Relaxed structures from a DFT study of Na on Cd's site at the Te core of the Frank partial of interstitial type in CdTe (F-43m)

They can include metastable forms and reference structures, such as a clean host or a free molecule. Learned potentials proposed many of the starting structures, and made any amorphous part.

The defect in the dipole's cell (Cd311NaTe312, charge -1), relaxed in r2SCAN:
624
Lattice="24.1519 -24.6526 0.0031 23.9229 24.6526 -0.1369 0 0 18.5481" pbc="T T T"
Cd 41.657 2.263 -0.111
Te 33.535 3.308 -0.061
Cd 35.851 5.031 -0.055
Te 19.855 7.127 -0.055
Te 28.038 7.077 -0.076
Cd 22.577 7.996 -0.071
Cd 30.712 8.093 -0.103
Te 22.667 10.852 -0.089
Te 30.758 10.966 -0.118
Cd 25.36 11.778 -0.104
Cd 17.406 12.193 -0.063
Te 27.928 -15.629 -0.031
Cd 30.618 -14.775 -0.027
Te 14.681 -12.563 0.01
Te 30.624 -11.956 -0.026
Te 22.634 -11.851 -0.029
Cd 17.248 -11.298 -0.008
Cd 33.391 -11.346 -0.021
Cd 25.298 -10.863 -0.031
Te 17.362 -8.458 0.001
Te 33.347 -8.493 -0.023
Cd 12.055 -8.19 0.014
Te 25.332 -8.025 -0.03
Cd 36.123 -7.942 -0.009
Cd 19.935 -7.202 -0.014
Cd 28.031 -7.117 -0.028
Te 12.223 -5.368 0.043
Cd 6.758 -5.118 0.007
Te 36.074 -5.066 0.029
Te 19.968 -4.353 -0.004
Te 28.093 -4.268 -0.024
Cd 30.829 -3.433 -0.016
Cd 22.625 -3.324 -0.017
Te 6.698 -2.3 -0.007
Te 22.635 -0.469 -0.009
Te 30.848 -0.548 0.013
Cd 33.572 0.347 -0.014
Cd 25.339 0.447 -0.009
Te 17.001 3.314 0.006
Te 25.3 3.302 -0.041
Cd 19.722 4.23 -0.044
Cd 28.018 4.218 -0.046
Te 11.846 8.561 0.034
Cd 14.682 8.818 0.012
Te 14.62 11.681 -0.021
Cd 11.828 5.796 0.282
Cd 37.737 1.973 1.084
Cd 40.49 -1.383 2.001
Te 8.097 1.54 1.992
Te 43.11 -2.353 2.105
Cd 13.693 -1.069 2.093
Cd 45.506 2.375 2.123
Cd 24.119 23.212 2.142
Te 40.231 -5.811 2.185
Cd 42.984 -5.158 2.167
Te 16 -4.706 2.229
Cd 8.077 -1.262 2.205
Te 40.351 1.4 2.2
Cd 5.395 2.375 2.165
Te 12.862 4.117 2.234
Te 37.396 4.503 2.243
Cd 15.66 4.571 2.244
Cd 39.959 5.743 2.152
Te 32.097 7.171 2.215
Cd 26.651 8 2.238
Cd 34.554 8.669 2.162
Te 26.72 10.852 2.215
Te 34.682 11.513 2.183
Cd 21.363 11.851 2.231
Cd 29.386 11.877 2.199
Te 21.402 14.69 2.204
Te 29.452 14.731 2.184
Cd 24.094 15.587 2.193
Cd 32.04 15.945 2.18
Cd 16.074 16.026 2.223
Te 24.099 18.42 2.166
Cd 26.753 19.399 2.171
Te 24.216 -23.271 2.263
Te 21.395 -19.464 2.288
Cd 24.019 -18.443 2.282
Te 16.009 -16.095 2.311
Te 31.918 -15.761 2.284
Te 23.964 -15.619 2.286
Cd 18.607 -14.935 2.297
Cd 26.619 -14.649 2.282
Te 34.673 -12.35 2.324
Te 18.657 -12.104 2.305
Cd 13.286 -11.774 2.329
Te 26.629 -11.82 2.288
Cd 21.266 -10.958 2.294
Cd 29.327 -10.942 2.289
Te 37.413 -9.036 2.306
Te 21.315 -8.116 2.3
Te 29.354 -8.107 2.292
Cd 15.943 -7.559 2.275
Cd 32.102 -7.365 2.291
Cd 23.977 -7.099 2.295
Te 8.224 -5.878 2.296
Te 32.131 -4.498 2.302
Te 24.026 -4.252 2.294
Cd 18.561 -3.421 2.3
Cd 26.726 -3.329 2.299
Te 2.831 -2.418 2.311
Te 34.881 -0.887 2.349
Te 18.505 -0.536 2.326
Te 26.75 -0.475 2.307
Cd 29.469 0.427 2.332
Cd 21.201 0.452 2.288
Te 21.149 3.318 2.285
Te 29.428 3.291 2.276
Cd 23.883 4.206 2.278
Cd 32.124 4.27 2.253
Te 5.058 5.189 2.262
Cd 7.705 6.082 2.27
Te 23.948 7.063 2.253
Te 15.828 7.507 2.288
Cd 18.583 8.204 2.264
Te 18.632 11.069 2.252
Cd 13.326 12.754 2.3
Te 13.425 -8.939 2.356
Cd 10.807 -4.618 2.356
Cd 34.911 -3.822 2.363
Cd 10.53 9.476 2.381
Te 10.883 -1.781 2.465
Cd 37.06 0.017 3.997
Te 39.043 -2.053 4.329
Cd 44.38 -1.43 4.434
Cd 11.788 5.469 4.448
Cd 25.523 -22.258 4.534
Cd 38.903 -4.838 4.502
Te 4.02 1.426 4.467
Te 44.293 1.377 4.45
Cd 8.989 2.345 4.524
Te 41.391 5.057 4.479
Te 35.956 7.898 4.478
Cd 30.709 8.094 4.531
Cd 38.488 9.251 4.492
Te 22.67 10.85 4.549
Te 30.755 10.967 4.518
Cd 25.364 11.782 4.533
Cd 33.289 12.309 4.503
Te 25.423 14.628 4.508
Te 17.359 14.988 4.541
Cd 28.087 15.626 4.501
Cd 20.105 15.689 4.52
Te 20.119 18.51 4.485
Te 28.108 18.467 4.477
Cd 22.802 19.397 4.484
Te 22.853 22.226 4.454
Te 25.309 -19.433 4.592
Cd 20.081 -18.549 4.613
Cd 27.946 -18.458 4.585
Te 20.01 -15.739 4.615
Te 27.92 -15.637 4.595
Cd 30.603 -14.773 4.583
Cd 22.638 -14.681 4.608
Te 14.694 -12.562 4.634
Te 30.618 -11.953 4.608
Te 22.637 -11.852 4.614
Cd 17.246 -11.261 4.608
Cd 33.376 -11.308 4.636
Cd 25.302 -10.866 4.611
Te 9.498 -9.504 4.642
Te 33.344 -8.466 4.619
Te 17.338 -8.416 4.594
Te 25.34 -8.029 4.614
Cd 36.124 -7.933 4.626
Cd 19.929 -7.205 4.611
Cd 28.039 -7.119 4.616
Cd 6.801 -5.088 4.594
Te 19.973 -4.348 4.601
Te 28.098 -4.27 4.62
Cd 14.695 -3.97 4.629
Cd 30.835 -3.437 4.623
Cd 22.637 -3.324 4.606
Te 6.838 -2.257 4.551
Cd 4.156 -1.394 4.592
Te 22.621 -0.468 4.604
Cd 33.575 0.35 4.629
Cd 17.098 0.403 4.633
Cd 25.333 0.445 4.616
Cd 41.64 2.259 4.552
Te 25.3 3.3 4.6
Te 33.537 3.311 4.575
Te 16.958 3.358 4.591
Cd 19.718 4.228 4.603
Cd 28.019 4.218 4.592
Cd 35.848 5.044 4.58
Te 8.978 5.153 4.595
Te 19.851 7.121 4.589
Te 28.034 7.076 4.556
Cd 22.575 7.992 4.574
Te 11.832 8.318 4.632
Cd 14.643 8.733 4.592
Te 14.585 11.605 4.607
Cd 17.368 12.152 4.566
Cd 12.028 -8.141 4.674
Te 12.133 -5.308 4.748
Te 36.076 -5.058 4.667
Te 14.586 -1.111 4.689
Te 30.854 -0.55 4.655
Te 11.73 1.751 4.939
Cd 11.572 -1.114 5.091
Cd 37.718 1.982 5.668
Cd 40.479 -1.385 6.648
Cd 45.573 2.366 6.748
Cd 24.147 23.227 6.748
Te 40.224 -5.812 6.82
Cd 42.975 -5.159 6.804
Te 43.098 -2.353 6.751
Te 7.689 1.384 6.79
Te 40.309 1.396 6.846
Cd 39.949 5.749 6.789
Te 32.094 7.169 6.849
Cd 34.553 8.662 6.801
Te 34.682 11.505 6.818
Cd 29.385 11.874 6.836
Te 21.403 14.686 6.836
Te 29.443 14.728 6.823
Cd 24.095 15.586 6.823
Cd 32.024 15.954 6.819
Te 24.115 18.42 6.795
Cd 26.772 19.403 6.79
Te 24.294 -23.253 6.876
Te 21.405 -19.474 6.924
Te 29.21 -19.415 6.916
Cd 24.023 -18.447 6.909
Te 16.003 -16.089 6.949
Te 31.9 -15.719 6.913
Te 23.973 -15.622 6.924
Cd 18.598 -14.922 6.925
Cd 26.631 -14.658 6.921
Te 34.678 -12.391 6.928
Te 18.645 -12.091 6.925
Te 26.632 -11.827 6.929
Cd 21.259 -10.955 6.929
Cd 29.329 -10.949 6.931
Te 37.409 -9.04 6.934
Te 21.308 -8.112 6.927
Te 29.359 -8.112 6.935
Cd 15.973 -7.631 6.944
Cd 32.104 -7.354 6.942
Cd 23.971 -7.095 6.928
Te 8.162 -5.87 6.944
Te 16.092 -4.785 6.931
Te 32.138 -4.489 6.945
Te 24.016 -4.248 6.929
Cd 18.609 -3.408 6.921
Cd 26.718 -3.327 6.935
Te 2.861 -2.41 6.888
Cd 8.082 -1.432 6.94
Te 18.542 -0.532 6.91
Te 26.74 -0.473 6.938
Cd 21.225 0.457 6.926
Cd 5.083 2.426 6.867
Te 21.14 3.323 6.93
Te 29.428 3.289 6.912
Cd 23.874 4.207 6.917
Cd 32.125 4.268 6.889
Te 37.39 4.495 6.874
Cd 7.719 6.139 6.902
Te 23.951 7.064 6.892
Te 15.801 7.491 6.923
Cd 26.654 8 6.875
Cd 18.576 8.198 6.91
Cd 10.531 9.416 6.916
Te 26.719 10.851 6.852
Te 18.624 11.061 6.885
Cd 21.358 11.845 6.865
Cd 13.321 12.753 6.917
Cd 16.07 16.025 6.855
Cd 13.29 -11.795 6.95
Te 13.435 -8.963 6.971
Cd 34.919 -3.809 7.003
Te 34.903 -0.871 6.987
Cd 29.46 0.424 6.966
Cd 15.924 4.52 7.006
Cd 10.699 -4.544 7.086
Te 12.987 4.724 7.101
Te 10.749 -1.775 7.6
Te 12.026 2.14 7.646
Cd 37.061 0.029 8.674
Te 14.537 -0.958 8.842
Cd 9.222 2.512 8.804
Te 39.035 -2.059 8.974
Cd 38.903 -4.844 9.144
Cd 44.405 -1.431 9.063
Te 44.311 1.377 9.06
Te 41.394 5.059 9.107
Te 35.957 7.887 9.115
Cd 38.483 9.252 9.133
Cd 33.29 12.308 9.137
Te 25.408 14.62 9.146
Cd 28.07 15.612 9.138
Te 28.065 18.449 9.122
Te 20.135 18.529 9.116
Cd 22.82 19.411 9.109
Te 22.885 22.239 9.07
Cd 25.461 -22.244 9.238
Te 25.295 -19.421 9.236
Cd 20.083 -18.541 9.24
Cd 27.932 -18.447 9.237
Te 20.005 -15.731 9.243
Te 27.928 -15.628 9.245
Cd 22.636 -14.681 9.24
Te 22.634 -11.851 9.247
Cd 25.298 -10.864 9.245
Te 25.332 -8.025 9.248
Cd 19.935 -7.2 9.246
Cd 28.031 -7.117 9.249
Te 19.968 -4.35 9.245
Cd 14.677 -3.799 9.176
Cd 22.626 -3.322 9.249
Te 6.692 -2.306 9.243
Cd 4.039 -1.405 9.242
Te 22.625 -0.467 9.243
Te 3.94 1.415 9.219
Cd 41.658 2.263 9.161
Te 25.299 3.302 9.235
Te 33.535 3.308 9.212
Cd 28.017 4.218 9.228
Cd 35.851 5.03 9.218
Te 9.062 5.255 9.21
Te 19.854 7.123 9.227
Te 28.037 7.076 9.192
Cd 22.575 7.994 9.211
Cd 30.711 8.092 9.168
Cd 14.684 8.82 9.227
Te 22.666 10.851 9.185
Te 30.757 10.966 9.153
Te 14.621 11.683 9.231
Cd 25.359 11.776 9.17
Cd 17.408 12.194 9.203
Te 17.38 15.024 9.174
Cd 20.128 15.711 9.152
Cd 30.618 -14.774 9.253
Te 14.681 -12.563 9.275
Te 30.624 -11.956 9.251
Cd 17.25 -11.301 9.256
Cd 33.391 -11.345 9.251
Te 9.501 -9.508 9.268
Te 17.364 -8.461 9.254
Te 33.347 -8.493 9.251
Cd 12.052 -8.186 9.3
Cd 36.123 -7.942 9.262
Te 12.215 -5.365 9.329
Cd 6.755 -5.124 9.274
Te 36.075 -5.066 9.303
Te 28.093 -4.269 9.254
Cd 30.829 -3.434 9.261
Te 30.849 -0.549 9.289
Cd 17.093 0.2 9.29
Cd 33.572 0.346 9.262
Cd 25.331 0.446 9.255
Te 16.995 3.309 9.329
Cd 19.713 4.225 9.273
Te 11.847 8.569 9.294
Cd 11.831 5.809 9.57
Cd 37.738 1.973 10.362
Cd 40.493 -1.382 11.276
Te 8.074 1.536 11.271
Cd 42.987 -5.156 11.439
Te 43.114 -2.35 11.379
Cd 13.646 -1.168 11.381
Cd 5.381 2.383 11.444
Cd 45.504 2.377 11.397
Cd 39.96 5.744 11.424
Cd 34.553 8.662 11.434
Te 24.1 18.428 11.437
Cd 26.754 19.403 11.441
Cd 24.118 23.213 11.41
Te 24.213 -23.27 11.536
Cd 15.953 -7.589 11.544
Te 40.234 -5.808 11.458
Te 16.032 -4.748 11.507
Cd 8.039 -1.271 11.47
Cd 21.151 0.419 11.543
Te 40.353 1.401 11.474
Te 29.426 3.29 11.549
Te 12.891 4.145 11.507
Cd 32.123 4.267 11.526
Te 37.395 4.504 11.516
Cd 15.675 4.71 11.549
Te 5.058 5.197 11.537
Cd 7.71 6.08 11.548
Te 23.957 7.064 11.527
Te 32.095 7.168 11.487
Te 15.833 7.613 11.538
Cd 26.656 7.999 11.51
Cd 18.604 8.239 11.542
Te 26.722 10.852 11.487
Te 18.645 11.102 11.523
Te 34.681 11.505 11.455
Cd 21.376 11.87 11.504
Cd 29.387 11.874 11.47
Te 21.408 14.707 11.475
Te 29.443 14.727 11.455
Cd 24.101 15.596 11.464
Cd 32.03 15.938 11.45
Cd 16.078 16.03 11.494
Te 21.393 -19.462 11.563
Cd 24.016 -18.441 11.557
Te 16.008 -16.094 11.582
Te 31.925 -15.761 11.559
Te 23.963 -15.616 11.562
Cd 18.606 -14.933 11.569
Cd 26.619 -14.647 11.558
Te 34.677 -12.347 11.594
Te 18.654 -12.103 11.574
Cd 13.288 -11.788 11.598
Te 26.629 -11.818 11.565
Cd 21.262 -10.951 11.565
Cd 29.328 -10.942 11.567
Te 13.427 -8.957 11.629
Te 37.417 -9.033 11.574
Te 21.307 -8.109 11.568
Te 29.354 -8.107 11.569
Cd 32.102 -7.366 11.567
Cd 23.968 -7.091 11.568
Te 8.201 -5.89 11.569
Cd 10.775 -4.617 11.634
Te 32.13 -4.499 11.579
Te 24.015 -4.245 11.568
Cd 34.911 -3.824 11.639
Cd 18.574 -3.387 11.559
Cd 26.715 -3.326 11.572
Te 2.83 -2.414 11.575
Te 34.879 -0.888 11.625
Te 18.506 -0.559 11.593
Te 26.739 -0.472 11.576
Cd 29.458 0.425 11.604
Te 21.153 3.308 11.576
Cd 23.873 4.202 11.556
Cd 13.329 12.756 11.559
Cd 10.537 9.479 11.652
Te 10.806 -1.797 11.755
Cd 37.058 0.016 13.272
Te 39.044 -2.052 13.602
Cd 44.384 -1.429 13.709
Te 4.011 1.429 13.745
Te 44.294 1.378 13.725
Cd 11.791 5.473 13.716
Te 22.859 22.232 13.729
Cd 25.516 -22.255 13.81
Cd 38.906 -4.837 13.776
Te 6.806 -2.261 13.822
Cd 9.005 2.329 13.794
Cd 41.641 2.262 13.827
Te 33.535 3.308 13.848
Te 41.389 5.059 13.753
Te 28.035 7.074 13.83
Te 35.954 7.893 13.753
Cd 22.618 8.037 13.848
Cd 30.708 8.087 13.805
Cd 38.487 9.243 13.766
Te 22.692 10.887 13.823
Te 30.748 10.959 13.792
Cd 25.385 11.8 13.807
Cd 17.375 12.171 13.84
Cd 33.283 12.288 13.777
Te 25.427 14.642 13.782
Te 17.365 15.005 13.815
Cd 28.091 15.631 13.776
Cd 20.112 15.7 13.794
Te 20.123 18.519 13.759
Te 28.098 18.469 13.752
Cd 22.807 19.403 13.759
Te 25.307 -19.43 13.866
Cd 20.079 -18.545 13.888
Cd 27.944 -18.454 13.859
Te 20.007 -15.735 13.89
Te 27.925 -15.633 13.869
Cd 30.61 -14.774 13.858
Cd 22.635 -14.675 13.883
Te 14.693 -12.572 13.907
Te 30.623 -11.954 13.882
Te 22.631 -11.845 13.887
Cd 17.246 -11.271 13.883
Cd 33.382 -11.31 13.911
Cd 25.296 -10.861 13.885
Te 9.472 -9.529 13.916
Te 33.347 -8.468 13.894
Te 17.342 -8.431 13.872
Cd 12.005 -8.2 13.947
Te 25.332 -8.023 13.887
Cd 36.128 -7.937 13.899
Cd 19.923 -7.195 13.885
Cd 28.032 -7.116 13.89
Cd 6.789 -5.088 13.869
Te 36.079 -5.06 13.941
Te 19.962 -4.348 13.875
Te 28.089 -4.267 13.894
Cd 14.638 -4.11 13.892
Cd 30.828 -3.438 13.896
Cd 22.615 -3.31 13.881
Cd 4.132 -1.391 13.869
Te 30.846 -0.551 13.928
Te 22.608 -0.46 13.874
Cd 33.568 0.347 13.902
Cd 25.313 0.442 13.887
Na 16.874 0.592 13.928
Te 25.3 3.299 13.873
Te 16.978 3.666 13.863
Cd 28.015 4.215 13.866
Cd 19.739 4.32 13.875
Cd 35.847 5.04 13.854
Te 8.984 5.142 13.868
Te 19.898 7.204 13.864
Te 11.834 8.325 13.905
Cd 14.637 8.777 13.864
Te 14.587 11.642 13.881
Te 12.073 -5.383 14.02
Te 14.459 -1.312 13.982
Te 11.732 1.701 14.197
Cd 11.618 -1.2 14.392
Cd 37.719 1.981 14.944
Cd 40.48 -1.384 15.922
Te 43.1 -2.351 16.026
Cd 45.571 2.367 16.024
Cd 24.146 23.229 16.03
Te 40.226 -5.809 16.095
Cd 42.978 -5.157 16.08
Te 7.686 1.386 16.06
Te 40.311 1.396 16.12
Cd 5.085 2.432 16.141
Te 37.39 4.494 16.149
Cd 39.948 5.749 16.065
Te 32.093 7.166 16.125
Cd 34.553 8.656 16.076
Te 26.723 10.852 16.128
Te 34.681 11.498 16.094
Cd 21.37 11.864 16.14
Cd 29.387 11.873 16.113
Te 21.409 14.702 16.112
Te 29.438 14.726 16.099
Cd 24.102 15.594 16.101
Cd 16.072 16.028 16.132
Cd 32.016 15.952 16.097
Te 24.117 18.427 16.073
Cd 26.774 19.407 16.07
Te 24.292 -23.252 16.154
Te 21.403 -19.472 16.198
Te 29.213 -19.411 16.189
Cd 24.022 -18.444 16.184
Te 16.001 -16.089 16.226
Te 31.909 -15.722 16.188
Te 23.972 -15.619 16.196
Cd 18.597 -14.92 16.203
Cd 26.631 -14.656 16.194
Te 34.681 -12.391 16.207
Te 18.642 -12.089 16.207
Cd 13.293 -11.809 16.227
Te 26.631 -11.825 16.2
Cd 21.255 -10.949 16.206
Cd 29.329 -10.949 16.202
Te 13.44 -8.98 16.243
Te 37.411 -9.038 16.214
Te 21.3 -8.106 16.206
Te 29.358 -8.111 16.205
Cd 15.979 -7.646 16.226
Cd 32.104 -7.355 16.214
Cd 23.962 -7.088 16.203
Te 8.146 -5.876 16.221
Te 16.111 -4.812 16.199
Te 32.137 -4.49 16.217
Te 24.005 -4.242 16.203
Cd 18.62 -3.38 16.212
Cd 26.707 -3.324 16.21
Te 2.861 -2.407 16.176
Cd 8.048 -1.434 16.204
Te 18.57 -0.558 16.197
Te 26.731 -0.471 16.211
Cd 21.199 0.426 16.22
Cd 29.452 0.423 16.239
Te 21.147 3.315 16.186
Te 29.427 3.288 16.187
Cd 23.868 4.205 16.187
Cd 32.124 4.265 16.164
Cd 7.726 6.135 16.17
Te 23.963 7.066 16.166
Te 15.8 7.595 16.223
Cd 26.662 8 16.151
Cd 18.591 8.233 16.179
Cd 10.541 9.416 16.196
Te 18.634 11.094 16.162
Cd 13.324 12.754 16.206
Cd 34.918 -3.811 16.276
Te 34.901 -0.873 16.259
Cd 15.943 4.667 16.271
Cd 10.682 -4.547 16.36
Te 12.983 4.74 16.366
Te 10.695 -1.791 16.893
Te 12.042 2.146 16.888
Cd 37.059 0.028 17.945
Te 14.549 -0.946 18.095
Cd 9.242 2.507 18.057
Te 39.034 -2.058 18.246
Cd 44.404 -1.431 18.34
Te 44.31 1.377 18.336
Cd 38.902 -4.844 18.418
Cd 14.672 -3.79 18.399
Te 41.394 5.059 18.383
Te 35.957 7.888 18.393
Cd 38.483 9.252 18.411
Cd 33.29 12.309 18.411
Te 25.41 14.622 18.423
Cd 28.071 15.614 18.417
Cd 20.128 15.71 18.431
Te 20.134 18.528 18.393
Te 28.069 18.451 18.402
Cd 22.819 19.411 18.388
Te 22.884 22.239 18.35
Cd 25.465 -22.244 18.514
Te 25.297 -19.421 18.508
Cd 20.083 -18.542 18.516
Cd 27.934 -18.448 18.511
Te 20.005 -15.732 18.519
Cd 22.636 -14.681 18.513
Te 9.502 -9.506 18.542
Cd 4.045 -1.406 18.531
Cd 17.119 0.21 18.489
Te 3.944 1.415 18.494
Te 9.058 5.247 18.484
Te 17.379 15.024 18.453
